Simulation summary

bilayer of ZrSSe (Se-Zr-S from the bottom) on GaSe with its upper layer shifted 5/6 of the cell's long diagonal from AbbA AbC stacking, sites lettered from the bottom, anions in capitals, strained to a common lattice, AbbA BcA is at 1/3 by r²SCAN+rVV10 (remark: not checked against measurements) => energy difference from the AbbA BcA-stacked bilayer 48.63 meV per unit cell, interlayer separation measured between the facing planes of atoms 3.566 Å, electrostatic potential of the top vacuum region relative to the bottom one -29.9 mV